Computed values

1. monoclinic CdMgO8Si2Zn2 (space group #5): PBEsol mixing energy relative to CdZnSiO4 and MgZnSiO4 in the I212121 structure 11.32 meV atom⁻¹